Simulation summary

- Hf7Rh2B11 (Pmmm): DFT-r2SCAN surface energy of the lowest termination of the easiest face 1.80 J/m², work function of the lowest termination of the easiest face 4.06 eV, share of Rh in the easiest face as seen from above 73 %
- Ba2Ni (C2/m): r2SCAN+rVV10 surface energy of the lowest termination of the easiest face 0.35 J/m², work function of the lowest termination of the easiest face 2.59 eV
- Y6Al2O (Fm-3m): DFT-r2SCAN surface energy of the lowest termination of the easiest face 0.93 J/m², work function of the lowest termination of the easiest face 2.81 eV
- RaTa18Mo16As4 (P4/mmm): r2SCAN+rVV10 surface energy of the lowest termination of the easiest face 0.81 J/m²
- BaSr2La2YTe6 (P-3m1): r2SCAN+rVV10 surface energy of the lowest termination of the easiest face 0.49 J/m², work function of the lowest termination of the easiest face 2.56 eV
- Ba5Zr4O12 (I4/mmm): DFT-PBEsol surface energy of the lowest termination of the easiest face 0.42 J/m², work function of the lowest termination of the easiest face 2.49 eV
- LaSbSe (P4/nmm): r2SCAN+rVV10 surface energy of the lowest termination of the easiest face 0.65 J/m², work function of the lowest termination of the easiest face 4.95 eV
- BaZr4Ti22Tc24 (P4/mmm): DFT-r2SCAN surface energy of the lowest termination of the easiest face 0.39 J/m², work function of the lowest termination of the easiest face 2.49 eV
- BaLa2PdPt2 (P21/m): r2SCAN+rVV10 surface energy of the lowest termination of the easiest face 0.55 J/m², work function of the lowest termination of the easiest face 2.63 eV
- RaLaY4O8 (Pmn2_1): DFT-r2SCAN surface energy of the lowest termination of the easiest face 0.42 J/m², work function of the lowest termination of the easiest face 1.84 eV
- Cu9Al (Pmma), element: Al: DFT-r2SCAN surface energy of the lowest termination of the easiest face 1.51 J/m², work function of the lowest termination of the easiest face 4.50 eV
- RbHf12B27 (P6/mmm): DFT-r2SCAN surface energy of the lowest termination of the easiest face 0.20 J/m², work function of the lowest termination of the easiest face 2.33 eV